When Sr3Pd2Pt2Ga4 (P-3m1, trigonal) is calculated with r2SCAN meta-GGA, the states at Fermi level with spin-orbit coupling is 0.51 per eV per atom.
When Sc2RhGa2 (P4/mbm, tetragonal) is calculated with r2SCAN meta-GGA, the interband ε2 (0.5 eV) is 41, the interband ε2 (0.75 eV) is 46, the interband ε2 (1 eV) is 30, the interband ε2 (1.25 eV) is 27, the interband ε2 (1.5 eV) is 17 and the interband ε2 (2 eV) is 22.